{"formula": "YPt2Cu", "sg": "I4/mmm", "xc": "r²SCAN", "resistivity at 300 K [μΩ cm]": 10.3}
{"formula": "Ga4N3As", "sg": "P3m1", "case": "uniaxial strain ∥ [1-100]: +3%", "xc": "GFN1-xTB (tight binding)", "energy relative to the unstrained cell [meV/atom]": 4.319, "uniaxial stress, positive in tension [GPa]": 2.924}
{"formula": "ZnCdSi2P4", "sg": "I-4", "xc": "HSE", "computed band gap [eV]": 2.15}
{"formula": "SnCuCl6", "sg": "R-3", "xc": "SevenNet-l3i5 (machine-learned potential)", "lowest optical phonon at the zone centre (negative if imaginary) [cm⁻¹]": 79.78}
{"formula": "ordered CdTe0.5Se0.5", "sg": "P-4m2", "xc": "DFT-LDA", "mean electron mass [electron masses]": 0.04}
{"formula": "boron monoselenide (BSe)", "sg": "Fmm2", "xc": "r2SCAN+D3(BJ)", "remark": "without LO-TO splitting", "top optical phonon [cm⁻¹]": 1002}
{"formula": "AuPS2", "sg": "Cm", "case": "uniaxial strain ∥ [001]: +1.6%", "xc": "DD-RSH-CAM+SOC", "computed smallest direct gap [eV]": 1.120}
{"formula": "PtSnGe", "sg": "F-43m", "xc": "PET-OMat-S (machine-learned potential)", "energy of formation [eV per atom]": -0.37}
{"formula": "BiYNa2Te2Se2", "sg": "P2/m", "xc": "r2SCAN+D3(BJ)-ATM", "hole mass (harmonic mean over directions) [m_e]": 0.576, "energy of mixing from Na2YBiSe4 and Na2YBiTe4 in the P2/m structure [meV/atom]": 19.34}
{"formula": "lithium hexafluorostannate (Li2SnF6)", "sg": "P-31m", "xc": "GGA-PBEsol", "static permittivity": 7.3}
{"formula": "Sn2ScLa2", "sg": "Immm", "xc": "r²SCAN", "density [g/cm³]": 6.047, "mean distance to the nearest neighbour [Å]": 3.137, "lattice constant a [Å]": 4.654, "lattice constant b [Å]": 6.605, "lattice constant c [Å]": 10.01, "mean distance from the Sn site to its 3 nearest neighbours [Å]": 2.963}
{"formula": "Al3Ga5N6As2", "sg": "P3m1", "xc": "GGA-PBEsol", "lattice constant a [Å]": 3.322, "lattice constant c [Å]": 22.48, "density [g/cm³]": 5.128, "mean distance to the nearest neighbour [Å]": 1.995}
{"formula": "BiZnSrNa", "sg": "F-43m", "xc": "SevenNet-0 (machine-learned potential)", "longitudinal speed of sound in a polycrystal [km/s]": 2.501, "transverse speed of sound in a polycrystal [km/s]": 1.050, "elastic Debye temperature [K]": 113.2}
{"formula": "Sn4In4AgCu", "sg": "Amm2", "xc": "SOGGA", "energy of formation [eV per atom]": 0.01}
{"formula": "SnCs2BrCl3I2", "sg": "Fmm2", "case": "(100) in-plane biaxial strain of +3%, no out-of-plane cell relaxation", "xc": "DD-RSH-CAM", "computed smallest direct gap [eV]": 3.696}
{"formula": "In2Ga4AsP3BiSb", "sg": "C2", "xc": "PET-OMAD-S (machine-learned potential)", "transverse speed of sound in a polycrystal [km/s]": 2.149, "elastic Debye temperature [K]": 244.0}